With HSE06 hybrid DFT, we obtain for the intermetallic VMoRu (100) surface (space group P4/nmm) (film thickness 12.1 Å) a calculated energy band gap of 0.0 eV.